the Cu2S3Si (1 0 0) surface in Cmc2_1 (film thickness 16.2 Å) was studied in mBEEF, where its VBM depth below vacuum equals 5.41 eV.
Within HISS, a (110)-oriented film of IO2PbSb (around 11 Å in thickness, indices relative to the ordered structure's axes) is found to have a VBM depth below vacuum of 6.75 eV.
The (100) surface of Cs2MgSnTe4 in I-42m (9.0 Å film) was studied in r2SCAN meta-GGA, where its surface energy per unit area equals 0.18 J m-2.
Within r2SCAN meta-GGA, Ca4Zn2Al in R-3m is found to have a density of states within about 0.2 eV of the Fermi energy of 0.707 states/eV per atom.
Within AM05, the AsLaNZn (11-20) surface in R3m (film thickness 4.0 Å) (remark: doubtful: it includes the strain energy of another functional's geometry) is found to have a surface energy per unit area of 0.82 J m-2.
Within DD-RSH-CAM, the point defect Br_i[0] in As4BrKO6 in P6/mmm (36 atoms/cell) is found to have a calculated ε(lowest unoccupied) − ε(highest occupied) of 3.225 eV, a net μ_spin per cell of 1 μ_B and a largest on-site spin moment of 0.378 μ_B.
Within r2SCAN meta-GGA, the intermetallic Ta2WMn (1 1 0) surface in Fm-3m (film thickness 6.6 Å) (remark: doubtful) is found to have a net magnetization of 0.53 μB/atom.
Within DFT-LDA, aluminum gallium sulfide (Al3GaS6) in Cm (remark: doubtful: it includes the strain energy of another functional's geometry) is found to have an enthalpy of mixing ΔH_mix from the I41md end members Ga2S3 and Al2S3 of 1.491 meV/atom.